HSE06 run on tetragonal tungsten bronze Nb₅Sr₃O₁₅ finished: total magnetic moment per atom = 0.00 μB per atom